Calculated properties

formula	symmetry	case	method	result
Pt2IrBa6	R-3	Cu incorporated on the Ir sublattice, 1 in 4	GGA-PBEsol	energy of substitution 0.19 eV
Al3CoLa3Si2	P-62m	(10-10)-oriented surface, 12.2 Å film	GGA-PBEsol	vacuum work function 2.79 eV